1. tetragonal Ga2NSc4 (No. 139), in the Y4Ga2N lattice: HSE06 electronic density of states near the Fermi level (within about 0.2 eV) 0.492 states/eV per atom
2. monoclinic Ag2AuF6Na3 (No. 12), +1.6% (001) biaxial strain, out-of-plane dimension fixed: HSE06 calculated smallest direct gap 3.493 eV
3. tetragonal CdZr4 (No. 139): PBEsol electronic density of states near the Fermi level (within about 0.2 eV) 0.886 states/eV per atom, Hill shear modulus 38.12 GPa, Young's modulus E in the Hill approximation 101.0 GPa, elastic stiffness c11 152.4 GPa, elastic stiffness c12 49.07 GPa, elastic stiffness c13 82.76 GPa
4. tetragonal BaCu2Mg2 (No. 139), uniaxial [001] strain of +0.75%: HSE06 cell volume per atom 24.6 Å3/atom